{"compound": "O vacancy with added H and OH near the interface of amorphous SiO2 on amorphous InGaZnO4 (model 2)", "system": "5.7 angstroms inside the SiO₂ (amorphous) from interface 1", "method": "r2SCAN meta-GGA", "remark": "one site in one model; a lower structure may be missing; not checked against measurements", "binding energy (positive if bound) relative to a free H atom and a free OH radical (charge 0 before and after) [eV]": 7.15, "binding energy (positive if bound) relative to a free H atom and a free OH radical (Fermi level at the VBM of amorphous InGaZnO4) [eV]": 5.59, "binding energy (positive if bound) relative to a free H atom and a free OH radical (Fermi level at mid-gap of amorphous InGaZnO4) [eV]": 7.10, "binding energy (positive if bound) relative to a free H atom and a free OH radical (Fermi level at the CBM of amorphous InGaZnO4) [eV]": 7.15}